trivalent Si center back-bonded to two Si atoms and one O atom near the interface of Si(001)/SiO₂/HfO₂, 0.5 Å into the Si from interface 4, the lower (001) face of Si against SiO2, total charge 0, reaction: Si-H + H2S → Si-SH + H2 by r2SCAN + transition-state theory with a kT/h prefactor (remark: one path at one site in one model; not checked against measurements) -> log10 of the ZPE-corrected forward rate constant in s⁻¹ at 125 °C -5.5, log10 of the ZPE-corrected forward rate constant in s⁻¹ at 400 °C 2.2